{"formula": "non-crystalline InGaZnO4", "case": "Zn atom (bonded to 4 O; 3.88 Å from the defect) at an O vacancy (charge +2; the missing O was bonded to 3 In; nearest metals In at 2.1 Å, In at 2.2 Å, In at 2.2 Å, Zn at 3.0 Å and In at 3.2 Å)", "xc": "r²SCAN", "remark": "such values missed their lab check; a learned potential made the glass", "⁶⁷Zn quadrupolar coupling constant C_Q [MHz]": 21.5, "electric-field-gradient (EFG) asymmetry η": 0.75}